Simulation summary

The (110) surface plane of LiSc16Co24Ir7 (space group C2/m) was studied in r2SCAN, where its surface energy per unit area equals 2.07 J m-2.